Simulation summary

diamond cubic silicon in Fd-3m, No. 227, vacancy complexed with an Al substitutional, charge -2, spin 1/2, about C2h symmetry, nucleus: Al with 6 Si at 2.70 to 2.74 Å, part of the defect, 2.73 Å from the atom with the most spin; HSE06 hybrid DFT; aluminum-27 nuclear quadrupole coupling eQV_zz/h 1.98 MHz; quadrupole asymmetry parameter 0.40; Voronoi spin population of the atom 0.017 electrons; site-projected net spin of s character (PAW sphere) -0.007 electrons; integrated p spin density inside the atomic PAW sphere -0.010 electrons; d-projected spin magnetization within the atom's PAW sphere 0.012 electrons
aluminum in place of an tantalum atom in amorphous Ta50Si20N30, mean over sites; r2SCAN meta-GGA (remark: not checked against measurements; a learned potential made the glass; some hops end in hardly any well; sites were chosen for an easy hop of the host's atom); vacancy exchange barrier with a neighboring Ta vacancy 0.62 eV; Q − Q_self for the vacancy hop, with Ta as the self-diffusing atom (barrier difference less binding) -1.58 eV
paired Mg_Al and O_N substituents at the 180° DW on (11-20) in wz-AlN, the armchair inversion boundary, charge 0, defect at (0.333, 0.667, 0) and (-0.333, 0.333, 0) of the non-polar parent's cell, one defect per 107 Å² of wall; HSE06 on r2SCAN+rVV10 geometries (remark: not checked against measurements); energy of attraction between the defect and the domain wall (negative if they repel) 0.101 eV; magnitude of the energy change of the defect from one domain to the other 0.000 eV
gallium zinc oxide (amorphous, 2 Ga per 1 Zn), Ga atom (neighbours O at 1.79, 1.82, 1.86 and 1.88 Å; nearest metal Ga at 3.10 Å; 4.55 Å from the defect) at an O vacancy (charge +1; the missing O was bonded to 2 Ga and 2 Zn; nearest metals Ga at 1.8 Å, Zn at 2.1 Å, Ga at 2.4 Å, Zn at 2.5 Å and Ga at 3.4 Å); r2SCAN meta-GGA (remark: a learned potential made the glass; this form is never the stable one in HSE06); spin-up minus spin-down s-electron count in the atomic PAW sphere 0.003 electrons; p component of the local spin magnetization in the PAW sphere 0.003 electrons; d spin density integrated over the atom's PAW sphere 0.001 electrons
one Ir atom on free-standing monolayer 1H-WS2 with one W vacancy; HSE06+rVV10 on r2SCAN+rVV10 geometries (remark: the same calculation in r2SCAN+rVV10 missed its lab check); Eb at the lowest-energy site, relative to the free atom (positive = bound) 10.65 eV; energy of the lowest-energy site referenced to the adatom on the pristine sheet -7.96 eV
adlayer of RuCp on Ru(10-15), 1.69 nm² cell; optB88-vdW//rev-vdW-DF2 (remark: not checked against measurements; a forced packing, past saturation); average formation energy per adsorbate at a coverage of 4.7 nm⁻², relative to bulk Ru and gas-phase CH4 and H2 5.07 eV
diamond-cubic germanium, H in an interstitial position complexed with F in an interstitial position, in its lowest form at each charge; DD-r2SCAN; defect relaxation volume for q = 0 19.5 Å3; dE_f/dε for biaxial strain in the (001) plane, tension positive, q = 0 -117 meV/%; minimum ∂E_form/∂ε over orientations, uniaxial tension along [110] with lateral relaxation, charge state 0 -71 meV/%; highest slope of formation energy vs. tensile strain among defect orientations, uniaxial stress along [110], charge 0 -44 meV/%
amorphous Si3N4 film surface with NH2 and NH site densities of 4.3 and 4.3 nm⁻², respectively, reaction butanal → C4H8O* (in which the surface's Si-N bond parts), 1.16 nm² cell; HSE06-D3(BJ)//r2SCAN+rVV10 (remark: not checked against measurements; its edge-sharing tetrahedra may be unusually reactive; one patch of a glass that a learned potential made; the slab has a lower form); energy of the adsorbed products relative to the separated reactants -1.66 eV
vanadium–vacancy pair, with V substituting for Mo and the vacancy on the Te sublattice, in free-standing single-layer 2H-MoTe2; HSE06 hybrid DFT (remark: such values missed their lab check); acceptor ionization energy (0/-1) 0.76 eV; (0/-1) level's depth below the conduction band minimum 0.80 eV; ε(0/-1) − E_vac -4.45 eV; (-1/-2) level relative to the valence band maximum 1.41 eV; (-1/-2) level's depth below the conduction band minimum 0.16 eV; ε(-1/-2) − E_vac -3.81 eV
gas-phase dissociation Ta(SiMe3)F4⁻ → TaF4 + SiMe3⁻; ωB97M-V//ωB97X-D3(BJ) (remark: not checked against measurements); reaction energy for dissociation at 0 K 2.90 eV
CF* → C* + F* on Ir(111); RPBE//rev-vdW-DF2 (remark: not checked against measurements); reaction energy for separately adsorbed reactants and products 0.67 eV
bond cleavage in isolated Hf(NCO)3⁻ giving Hf(NCO)2 + NCO⁻; ωB97M-V//ωB97X-D3(BJ) (remark: not checked against measurements); reaction energy for dissociation at 0 K 3.16 eV
gas-phase reaction TiEt3 → TiEt2 + Et; PBE0-D3(BJ); Ti-C bond length to the leaving ligand in the reactant 2.090 Å; summed Wiberg-Mayer bond order to the departing ligand 0.84; reciprocal of the compliance constant of the bond that breaks 169 N/m; Bader charge of the leaving ligand in the reactant -0.54 e; electronic dissociation energy with fragments kept at their geometries in the reactant 283 kJ mol⁻¹
solid C3H6Cl6Ge3 (SMILES [Cl][Ge]1([Cl])[CH2][Ge]([Cl])([Cl])[CH2][Ge]([Cl])([Cl])[CH2]1), molecular crystal, space group P-1, 2 formula units per primitive cell, hypothetical packing copied from the Si analogue; rev-vdW-DF2 (remark: this method missed its lab check on differences between like compounds; probably too high, as the crystal has no thermal expansion or disorder); ΔS_sub(298 K, 1 bar) 217 J/(mol K)
zirconium trialuminide (Al3Zr) in I4/mmm, No. 139, Zr_Al-V_Al pair, D023 structure; r2SCAN meta-GGA (remark: this method missed its lab check on diffusion in compounds); in-plane migration energy Em (⊥ c) 1.32 eV; activation energy for diffusion in the basal plane (formation + migration), stoichiometric crystal at 300 °C 4.41 eV; Em (⊥ c) from the lowest metastable minimum on the path 1.25 eV
amorphous In-Ga oxide (In:Ga = 1:5), O atom (bonded to 3 Ga; 1.92 Å from the defect) at an O vacancy (charge +2; the missing O was bonded to 3 Ga; nearest metals Ga at 1.7 Å, Ga at 2.1 Å, Ga at 2.2 Å, Ga at 2.4 Å and Ga at 3.2 Å); r2SCAN meta-GGA (remark: not checked against measurements; a learned potential made the glass; without the cell's charged background, about 0.2 eV higher per unit of positive charge; with the core hole its sign may differ); initial-state O 1s core-level shift (CLS) from the mean O binding energy in the defect-free film -0.22 eV; change in the atom's initial-state O 1s binding energy on introducing the defect -0.30 eV
antipolar orthorhombic (Pbca) Hf0.5Zr0.5O2 with Ga on 6.25% of the cation sites and compensating vacancies on 1.56% of the O sites, clamped to the polar phase's (111) plane at +1% biaxial strain, in its own lowest orientation, one quasi-random Hf15Zr15Ga2O63 cell; GGA-PBEsol (remark: not checked against measurements); energy difference from the polar Pca2_1 film, E − E_film(Pca2_1) 0.0 meV per formula unit
InMe3 adsorbed on dried amorphous SiO2, with strained, exposed Si and 1.4 free OH per nm², coverage 0.69 per nm², intact; ωB97M-V//r2SCAN+rVV10 (remark: the same calculation in r2SCAN+rVV10 missed its lab check; one small patch, and a learned potential made the glass; the surface is metastable, as it has a lower form; at best metastable, as a reacted form is lower in r2SCAN+rVV10); adsorption energy, defined as E(adsorbate/surface) − E(surface) − E(free adsorbate) -0.84 eV
an isolated pair of neutral F and Nb atoms, lowest electronic state found, relative to the separate atoms; scalar-relativistic Hartree-Fock (remark: not checked against measurements); interaction energy at a separation of 0.2 Å 7083.7 eV; interaction energy at a separation of 0.25 Å 4442.8 eV; interaction energy at a separation of 0.3 Å 2901.8 eV; interaction energy at a separation of 0.35 Å 1972.5 eV; interaction energy at a separation of 0.4 Å 1393.2 eV; interaction energy at a separation of 0.45 Å 1017.1 eV
gas-phase dissociative ionization e⁻ + iPrNH2 → (CH3)2CNH2 + H⁺ + 2 e⁻, parent molecule: isopropylamine; CCSD(T)//ωB97X-D3(BJ); thermodynamic threshold energy at 0 K 17.47 eV
Mg-substituted rutile TiO2 (16-f.u. supercell, 1 Mg_Ti, 1 oxygen vacancy), lowest arrangement found, stress-free, space group Cm, the ideal rutile cell's axes a ≤ b; PBEsol on r2SCAN+rVV10 geometries (remark: this method missed its lab check); ion-clamped dielectric constant in the a direction 6.63; ε^∞_bb 6.63; electronic (ion-clamped) permittivity along c 7.93
reaction RhCp(CO)2* + O* → Rh(cyclo[CCHCHCHCH])(CO)2* + OH* on Rh(211); harmonic transition-state theory on optB88-vdW//rev-vdW-DF2 (remark: the same calculation in rev-vdW-DF2 missed its lab check on barriers; the barrier may be far too high, as the path may not begin at the reactant's lowest pose); lg(k_rev/s⁻¹) at 300 °C, site-normalised, unit coverages 0.2
initially unpassivated cubic TaN(100) with fluorine adsorbed to an areal density of 15.6 atoms/nm², 0.77 nm² cell; r2SCAN+rVV10 (remark: a rebuilt layer, which a real surface needn't reach; r2SCAN+rVV10's magnetism here may be an artefact; the slab may be too thin; the starting surface has a lower form); N_broken (back bonds, per cell) 16
bare W(110) slab, reaction HfCpCl3 → Hf(C5H5)Cl2* + Cl* (HfCpCl3 = trichloro(cyclopentadienyl)hafnium) at a full inhibitor layer of bis(dimethylamino)dimethylsilane (bound by SiMe2(NMe2)2 → SiC4H12N* + C2H6N*; 1.3 per nm²), 1.48 nm² cell, gas at 10 Pa; transition-state theory on rev-vdW-DF2//r2SCAN+rVV10 (remark: not checked against measurements; the product can fall back, so it assumes a further step that takes 1 s; with estimated vibrations); log10 of the net turnover frequency in s⁻¹ at 150 °C, neglecting competing reactions -22.8; log10 of the net turnover frequency in s⁻¹ at 250 °C, neglecting competing reactions -21.3; log10 of the net turnover frequency in s⁻¹ at 350 °C, neglecting competing reactions -20.3
Sc-site P at the [001] symmetric tilt Σ5 (310) boundary in the L1₂ intermetallic Al3Sc, substituting for Sc 2.4 Å from the boundary plane, one solute atom per 1.06 nm²; r2SCAN meta-GGA (remark: not checked against measurements; the solute relaxes over 1 Å off that site); impurity segregation energy with respect to a substitutional lattice site in bulk Al3Sc (negative if bound) -1.59 eV
elementary step CH2NC* → CH2* + CN* on the Mo/N termination of β-Mo2N(001); r2SCAN+rVV10//rev-vdW-DF2 (remark: not checked against measurements; the program warned about an electronic state); reaction energy for separately adsorbed reactants and products -0.42 eV
amorphous IrSi, melt-quenched; GGA-PBEsol (remark: a learned potential made the glass); ρ 12.5 g/cc; volume change from the Pnma crystal with as many atoms (uncertain by 0.5 points or more) 4.0 %
aqueous-phase reaction of HF with Si(SiH3)F2-SiH3 (Si cluster model) that breaks the Si-Si bond, 1 further explicit water, etchant at 1 mol/L, direct path with no adduct; DLPNO-CCSD(T)/CBS//B3LYP-D4 plus ωB97M-V/SMD solvation (remark: this method missed its lab check); Gibbs free energy barrier at 25 °C (largest rise from the reactants or any preceding minimum) 129.5 kJ mol⁻¹; log10(k_Eyring/s⁻¹) per bond at 25 °C with 1 mol/L etchant -9.9
amorphous Ga-Zn oxide (Ga:Zn = 5:1), O atom (neighbours Zn at 1.94 Å (which has 4 O), Ga at 1.96 Å (5 O), Ga at 2.06 Å (4 O), Zn at 2.16 Å (4 O); 3.0 Å from the defect) at an O vacancy holding two H (charge +1; as one H on metal and a hydroxyl; the missing O was bonded to 3 Ga; nearest metals Ga at 1.8 Å, Ga at 1.9 Å, Ga at 2.3 Å, Zn at 2.8 Å and Ga at 3.0 Å); LAK on r2SCAN geometries (remark: a learned potential made the glass; this form is never the stable one in HSE06); spin-up minus spin-down s-electron count in the atomic PAW sphere 0.009 electrons; p component of the local spin magnetization in the PAW sphere 0.068 electrons
the gas-phase dissociative electron attachment e⁻ + HfCl2(NEt2) → HfCl(NEt2)⁻ + Cl; r2SCAN-D4//ωB97X-D3(BJ) (remark: not checked against measurements); thermodynamic threshold energy at 0 K 4.87 eV
a-InGaZnO4 functionalized with OH at 6.9 groups/nm², surface O atom (bonded to Ga and In; accepting an H bond from N; 1.2 Å below the adsorbate-free surface's top heavy atom) beside reacted Sn(NMe2)4 (turned into C8H25N4Sn (with H from the slab, on Ga and O)), coverage 0.86 per nm²; r2SCAN ΔSCF on r2SCAN+rVV10 geometries (remark: its lab check passed, but had no case like this; one small patch, and a learned potential made the glass; the surface is metastable, as it has a lower form; other products may be lower); O 1s core-electron binding energy (CEBE) from the adsorbate-free substrate's vacuum level on a scale anchored to one measured line 534.63 eV; ΔBE(O 1s) vs. the substrate peak 0.08 eV; O 1s core-level shift excluding final-state screening, relative to the same line of the substrate -0.15 eV; final-state (screening) contribution to the O 1s binding energy shift from the substrate line 0.23 eV
a-InGaZnO (In:Ga:Zn = 3:2:1), O atom (of a hydroxyl; neighbours Ga at 1.85 Å (which has 4 O), Zn at 2.18 Å (5 O); H at 0.972 Å; 0.97 Å from the defect) at interstitial H (charge +1; as a hydroxyl; nearest metals Ga at 2.4 Å, Zn at 2.5 Å, Ga at 3.1 Å, In at 3.2 Å and Zn at 3.7 Å); LAK ΔSCF on r2SCAN geometries (remark: a learned potential made the glass; without the cell's charged background, about 0.2 eV higher per unit of positive charge); ΔBE(O 1s) relative to the O mean in the defect-free film 2.06 eV